formula & method & result \\
\hline
P63/mmc Nb2AlC(0001) on Cc Ga2S3(010) & r2SCAN+rVV10 & minimum interfacial distance 2.42 angstrom \\
P-6m2 NbN(10-10) on R-3m CaCN2(01-12) & r2SCAN+rVV10 & minimum interfacial distance 2.07 angstrom; dipole potential step across the interface 1.44 eV \\